Simulation summary

tetragonal Rh4PdAl5(110) slab in P4/mmm, t_film = 4.2 Å | r2SCAN | workfunction: 4.86 eV